formula, system, method, remark, result
reduced-density amorphous InGaZnO4 (ρ = 5.53 g cm⁻³), "O atom (neighbours Ga at 1.84 Å (which has 4 O), Ga at 1.85 Å (4 O), Zn at 2.05 Å (5 O); 3.44 Å from the defect) at an O vacancy (charge 0; the missing O was bonded to 2 In and 1 Ga; nearest metals In at 1.5 Å, In at 2.0 Å, Ga at 2.9 Å, Ga at 3.2 Å and In at 3.2 Å), 1 eV broadening, energy scale calibrated to ZnO's measured peak", r2SCAN with half a core hole, such values missed their lab check; a learned potential made the glass, onset of the O K-edge absorption (where the cross-section reaches 0.25 Mb) 532.16 eV; centroid of the O K-edge absorption (over 528 to 548 eV) 539.17 eV; peak energy of the O K-edge absorption (1st of 4 peaks) 535.1 eV; peak energy of the O K-edge absorption (2nd of 4 peaks) 537.0 eV; peak energy of the O K-edge absorption (3rd of 4 peaks) 540.1 eV; peak energy of the O K-edge absorption (4th of 4 peaks) 545.7 eV
"In-Ga-Zn oxide (amorphous, 1:3:2 metal atomic ratio)", "O atom (neighbours Ga at 1.86 Å (which has 5 O), Ga at 1.87 Å (4 O), In at 2.18 Å (5 O)), defect-free, quenched sample 3, 1 eV broadening, energy scale calibrated to ZnO's measured peak", r2SCAN with a full core hole, such values missed their lab check; a learned potential made the glass, onset of the O K-edge absorption (where the cross-section reaches 0.25 Mb) 531.94 eV; centroid of the O K-edge absorption (over 528 to 548 eV) 538.66 eV; peak energy of the O K-edge absorption (1st of 3 peaks) 534.8 eV; peak energy of the O K-edge absorption (2nd of 3 peaks) 538.6 eV; peak energy of the O K-edge absorption (3rd of 3 peaks) 540.6 eV
a-In-Ga-O (cation ratio In:Ga = 3:1), "O atom (of a hydroxyl; neighbours In at 2.18 Å (which has 6 O), In at 2.21 Å (5 O), In at 2.24 Å (6 O); H at 0.988 Å; 0.99 Å from the defect) at interstitial H (charge +1; as a hydroxyl; nearest metals In at 2.5 Å, In at 2.6 Å, In at 2.8 Å, In at 2.9 Å and In at 2.9 Å), 1 eV broadening, energy scale calibrated to ZnO's measured peak", r2SCAN with a full core hole, such values missed their lab check; a learned potential made the glass, onset of the O K-edge absorption (where the cross-section reaches 0.25 Mb) 533.51 eV; centroid of the O K-edge absorption (over 528 to 548 eV) 539.39 eV; peak energy of the O K-edge absorption (1st of 2 peaks) 535.5 eV; peak energy of the O K-edge absorption (2nd of 2 peaks) 539.6 eV
"In-Ga-Zn oxide (amorphous, 1:2:1 metal atomic ratio)", "O atom (of a hydroxyl; neighbours Ga at 1.87 Å (which has 4 O), In at 2.13 Å (5 O); H at 1.001 Å; 1.0 Å from the defect) at interstitial H (charge +1; as a hydroxyl; nearest metals In at 2.5 Å, Ga at 2.5 Å, In at 2.6 Å, Ga at 3.0 Å and Ga at 3.0 Å), 1 eV broadening, energy scale calibrated to ZnO's measured peak", LAK with a full core hole on r2SCAN geometries, such values missed their lab check; a learned potential made the glass; includes a lasting rearrangement of the glass, onset of the O K-edge absorption (where the cross-section reaches 0.25 Mb) 533.66 eV; centroid of the O K-edge absorption (over 528 to 548 eV) 539.54 eV; peak energy of the O K-edge absorption (1st of 2 peaks) 534.9 eV; peak energy of the O K-edge absorption (2nd of 2 peaks) 538.3 eV
amorphous Ga2O3, "O atom (neighbours Ga at 1.88 Å (which has 5 O), Ga at 1.92 Å (5 O), Ga at 1.96 Å (5 O)), defect-free, quenched sample 4, 1 eV broadening, energy scale calibrated to ZnO's measured peak", r2SCAN with a full core hole, such values missed their lab check; a learned potential made the glass, onset of the O K-edge absorption (where the cross-section reaches 0.25 Mb) 532.33 eV; centroid of the O K-edge absorption (over 528 to 548 eV) 538.95 eV; peak energy of the O K-edge absorption (1st of 2 peaks) 534.1 eV; peak energy of the O K-edge absorption (2nd of 2 peaks) 540.6 eV
a-In-Zn-O (cation ratio In:Zn = 1:3), "mean spectrum of 8 random O atoms, defect-free, quenched sample 4, 1 eV broadening, energy scale calibrated to ZnO's measured peak", r2SCAN with half a core hole, such values missed their lab check; a learned potential made the glass, onset of the O K-edge absorption (where the cross-section reaches 0.25 Mb) 531.75 eV; centroid of the O K-edge absorption (over 528 to 548 eV) 538.65 eV; peak energy of the O K-edge absorption (the only peak) 534.7 eV
amorphous In2O3, "O atom (neighbours In at 2.10 Å (which has 5 O), In at 2.17 Å (5 O), In at 2.27 Å (5 O), In at 2.39 Å (6 O); 2.72 Å from the defect) at an O vacancy (charge 0; the missing O was bonded to 4 In; nearest metals In at 2.0 Å, In at 2.0 Å, In at 2.4 Å, In at 2.7 Å and In at 4.0 Å), 1 eV broadening, energy scale calibrated to ZnO's measured peak", r2SCAN with half a core hole, such values missed their lab check; a learned potential made the glass; it may ionize in a larger cell, onset of the O K-edge absorption (where the cross-section reaches 0.25 Mb) 531.12 eV; centroid of the O K-edge absorption (over 528 to 548 eV) 537.94 eV; peak energy of the O K-edge absorption (1st of 3 peaks) 533.6 eV; peak energy of the O K-edge absorption (2nd of 3 peaks) 537.9 eV; peak energy of the O K-edge absorption (3rd of 3 peaks) 544.3 eV
"In-Ga-Zn oxide (amorphous, 4:2:3 metal atomic ratio)", "O atom (neighbours Ga at 1.84 Å (which has 4 O), Zn at 1.99 Å (4 O), In at 2.22 Å (6 O), In at 2.61 Å (5 O)), defect-free, quenched sample 2, 1 eV broadening, energy scale calibrated to ZnO's measured peak", r2SCAN with half a core hole, such values missed their lab check; a learned potential made the glass, onset of the O K-edge absorption (where the cross-section reaches 0.25 Mb) 532.16 eV; centroid of the O K-edge absorption (over 528 to 548 eV) 538.39 eV; peak energy of the O K-edge absorption (1st of 2 peaks) 534.2 eV; peak energy of the O K-edge absorption (2nd of 2 peaks) 536.6 eV
a-In-Ga-O (cation ratio In:Ga = 1:1), "O atom (neighbours In at 2.05 Å (which has 5 O), In at 2.09 Å (6 O), In at 2.09 Å (6 O)), defect-free, quenched sample 2, rearranged to a lower form, 1 eV broadening, energy scale calibrated to ZnO's measured peak", r2SCAN with half a core hole, such values missed their lab check; a learned potential made the glass, onset of the O K-edge absorption (where the cross-section reaches 0.25 Mb) 531.07 eV; centroid of the O K-edge absorption (over 528 to 548 eV) 538.42 eV; peak energy of the O K-edge absorption (1st of 3 peaks) 533.4 eV; peak energy of the O K-edge absorption (2nd of 3 peaks) 537.5 eV; peak energy of the O K-edge absorption (3rd of 3 peaks) 540.0 eV
"In-Ga-Zn oxide (amorphous, 1:1:4 metal atomic ratio)", "O atom (neighbours Zn at 1.95 Å (which has 4 O), In at 2.09 Å (5 O), In at 2.15 Å (6 O), Zn at 2.31 Å (5 O)), defect-free, quenched sample 1, 1 eV broadening, energy scale calibrated to ZnO's measured peak", r2SCAN with half a core hole, such values missed their lab check; a learned potential made the glass, onset of the O K-edge absorption (where the cross-section reaches 0.25 Mb) 531.64 eV; centroid of the O K-edge absorption (over 528 to 548 eV) 538.37 eV; peak energy of the O K-edge absorption (1st of 4 peaks) 533.9 eV; peak energy of the O K-edge absorption (2nd of 4 peaks) 537.0 eV; peak energy of the O K-edge absorption (3rd of 4 peaks) 543.4 eV; peak energy of the O K-edge absorption (4th of 4 peaks) 546.6 eV
"In-Ga-Zn oxide (amorphous, 5:1:3 metal atomic ratio)", "O atom (neighbours Zn at 1.98 Å (which has 4 O), Zn at 1.98 Å (4 O), Zn at 2.00 Å (4 O), In at 2.16 Å (6 O)), defect-free, quenched sample 1, 1 eV broadening, energy scale calibrated to ZnO's measured peak", r2SCAN with a full core hole, such values missed their lab check; a learned potential made the glass, onset of the O K-edge absorption (where the cross-section reaches 0.25 Mb) 531.89 eV; centroid of the O K-edge absorption (over 528 to 548 eV) 538.43 eV; peak energy of the O K-edge absorption (1st of 2 peaks) 534.7 eV; peak energy of the O K-edge absorption (2nd of 2 peaks) 537.1 eV
"In-Ga-Zn oxide (amorphous, 2:1:1 metal atomic ratio)", "O atom (neighbours Ga at 1.81 Å (which has 4 O), Zn at 1.93 Å (4 O), Zn at 1.98 Å (4 O)), defect-free, quenched sample 3, 1 eV broadening, energy scale calibrated to ZnO's measured peak", r2SCAN with half a core hole, such values missed their lab check; a learned potential made the glass, onset of the O K-edge absorption (where the cross-section reaches 0.25 Mb) 532.29 eV; centroid of the O K-edge absorption (over 528 to 548 eV) 538.83 eV; peak energy of the O K-edge absorption (1st of 4 peaks) 536.1 eV; peak energy of the O K-edge absorption (2nd of 4 peaks) 538.1 eV; peak energy of the O K-edge absorption (3rd of 4 peaks) 540.4 eV; peak energy of the O K-edge absorption (4th of 4 peaks) 546.8 eV